First-principles data

Within a learned potential (on structures that it relaxed and DFT didn't), hexagonal Li2Sb (space group P-62m) (ion: Li, by: vacancy, directions: 1) is found to have an activation energy for lithium migration by the vacancy mechanism along the most favourable path, from a machine-learned interatomic potential of 0.21 eV.